Simulation summary

Formula  Space group  Method  Result
Rb6H2I3Br  C2/m  r2SCAN+rVV10  principal component of the electric field gradient at the hydrogen site -0.016 ×10²¹ V/m²; EFG asymmetry parameter η at the H site 0.44; abs(C_Q) for H 0.0011 MHz; H NQR frequency ν_NQR (highest line) 0.0009 MHz; principal component of the electric field gradient at the bromine site -3.21 ×10²¹ V/m²; EFG asymmetry parameter η at the Br site 0.03
Cs₂Ag₂BaCl₆  C2/m, monoclinic  r2SCAN+rVV10  energy separation between the two highest valence bands 0.09 eV
FrRb₂PtO₂  Pnnm, orthorhombic  r2SCAN+rVV10  nearest-neighbour bond length d(Pt–O) 1.94 Å; nearest-neighbour bond length d(Rb–O) 2.68 Å; nearest-neighbour bond length d(Fr–O) 3.22 Å
SrZnOTe  Pnma  r2SCAN shifted to the HSE06 gap  n(0) 2.29; ε_∞ 5.24; refractive index n (λ = 589 nm) 2.43; birefringence Δn at long wavelengths 0.162; birefringence at a wavelength of 589 nm 0.206; Abbe number V_d 12
CaRu₄Sn₆  I4̄2m, tetragonal  r²SCAN  abs(C_Q) for Ru 64.1 MHz; Ru NQR frequency ν_NQR (highest line) 18.7 MHz
Sc6Pd5Bi  Immm  r²SCAN  cell volume per atom 19.0 Å^3/atom
CaPd₄Zn₂Ga  R3̄m, rhombohedral  r²SCAN  number of electrons in occupied 4p states per Ga atom 2.4; mean energy of the filled gallium 4p states measured from the Fermi level -3.96 eV
Cr₁₄MoO₂₄  P1̄, triclinic  r2SCAN+U  nearest-neighbour bond length d(Mo–O) 1.88 Å; nearest-neighbour bond length d(Cr–O) 1.89 Å
C₃H₅KO₄  P2₁/c, monoclinic  r2SCAN+rVV10 shifted to the HSE06 gap  n(0) 1.56; ε_∞ 2.42; refractive index n (λ = 589 nm) 1.57; birefringence Δn at long wavelengths 0.116; birefringence at a wavelength of 589 nm 0.122; Abbe number V_d 68
Cs₃AuBrF  P2₁/m, monoclinic  r2SCAN+rVV10  average net Bader charge per Cs atom 0.83 e; average net Bader charge per Au atom -0.79 e; average net Bader charge per Br atom -0.83 e; average net Bader charge per F atom -0.87 e
BiPt₂O₄  I4₁/a, tetragonal  r²SCAN  reflectivity at 450 nm 21 %; reflectivity at 550 nm 19 %; reflectivity at 633 nm 21 %; reflectivity at 650 nm 20 %
Ru2Be3  P4/mbm  r²SCAN  lightness in the CIE L*a*b* color space 76; color coordinate a* 5; yellowness (b*) 3; metric chroma C*_ab 6